DFT results

Crystal & Space group & Theory & Result & measured \\
\hline
AsP$_{3}$ & Pm & r²SCAN+rVV10 & gap slope with pressure -141 meV/GPa; calculated gap slope with log volume 3.53 eV; calculated least direct gap slope with log volume 3.46 eV; hydrostatic bulk modulus 25.0 GPa & - \\
Ba$_{3}$Rh$_{2}$MoO$_{9}$ & P6$_{3}$/mmc & r2SCAN & gap slope with pressure 3.3 meV/GPa; calculated gap slope with log volume -0.48 eV; calculated least direct gap slope with log volume -0.48 eV; hydrostatic bulk modulus 144 GPa & - \\
Sr$_{3}$CuIrO$_{6}$ & C2/c & r2SCAN & gap slope with pressure -1.8 meV/GPa; calculated gap slope with log volume 0.20 eV; calculated least direct gap slope with log volume 0.20 eV; log moment slope with log volume 0.24; hydrostatic bulk modulus 110 GPa & - \\
ScV(PO$_{4}$)$_{2}$ & C2/m & r²SCAN+U & gap slope with pressure 0.9 meV/GPa; calculated gap slope with log volume -0.09 eV; calculated least direct gap slope with log volume -0.22 eV; log moment slope with log volume 0.12; hydrostatic bulk modulus 103 GPa & - \\
BaGe2S5 & Fd-3m & r²SCAN+rVV10 & gap slope with pressure -47.3 meV/GPa; calculated gap slope with log volume 1.60 eV; calculated least direct gap slope with log volume 1.60 eV; hydrostatic bulk modulus 33.8 GPa & - \\
AgScTiS4 & Imma & r2SCAN & gap slope with pressure -27.8 meV/GPa; calculated gap slope with log volume 2.20 eV; calculated least direct gap slope with log volume 2.20 eV; hydrostatic bulk modulus 79.0 GPa & - \\
Ti$_{11}$O$_{18}$ & P1 & r²SCAN+U & gap slope with pressure -23.4 meV/GPa; calculated gap slope with log volume 4.00 eV; log moment slope with log volume 0.78; hydrostatic bulk modulus 171 GPa & - \\
Sr$_{7}$Ge$_{3}$ & P6$_{3}$mc & r2SCAN & gap slope with pressure -32.1 meV/GPa; calculated gap slope with log volume 0.72 eV; calculated least direct gap slope with log volume -0.38 eV; hydrostatic bulk modulus 22.5 GPa & - \\
C$_{14}$H$_{12}$ClCoN$_{11}$ & P2$_{1}$ & r²SCAN+rVV10 & gap slope with pressure -16.8 meV/GPa; calculated gap slope with log volume 0.23 eV; calculated least direct gap slope with log volume 0.28 eV; log moment slope with log volume -0.02; hydrostatic bulk modulus 13.6 GPa & - \\
Mg3Si4O10(OH)2 & P-1 & r²SCAN+rVV10 & gap slope with pressure 39.0 meV/GPa; calculated gap slope with log volume -1.68 eV; calculated least direct gap slope with log volume -1.68 eV; hydrostatic bulk modulus 43.0 GPa & bulk modulus 35.5 GPa (talc, isothermal, Birch-Murnaghan fit, in situ P-V-T diffraction) \\
SrSnSeS & Pmm2 & r²SCAN+rVV10 & gap slope with pressure -72.5 meV/GPa; calculated gap slope with log volume 3.17 eV; calculated least direct gap slope with log volume 3.26 eV; hydrostatic bulk modulus 43.7 GPa & - \\
cotunnite-type manganese difluoride & - & r²SCAN+U & gap slope with pressure 55.8 meV/GPa; calculated gap slope with log volume -4.44 eV; calculated least direct gap slope with log volume -4.54 eV; log moment slope with log volume 0.07; hydrostatic bulk modulus 79.6 GPa & MnF2 (P42/mnm): bulk modulus 86 GPa \\